DFT results

According to DFT-LDA, cubic SnZrSrBaO6 (space group No. 216) (remark: doubtful: the cell and its end members may not have kept one structure) has a formation energy referenced to the Fm-3m phases of Ba2ZrSnO6 and Sr2ZrSnO6 of 3.810 meV atom⁻¹.